{"formula": "rutile O2Sn", "sg": "P4_2/mnm, No. 136", "case": "at a (001) biaxial strain of +3%", "xc": "LDA", "lattice constant a [Å]": 4.872, "measured": "unstrained O2Sn (tetragonal, P42/mnm): a = 4.737, c = 3.186 Å"}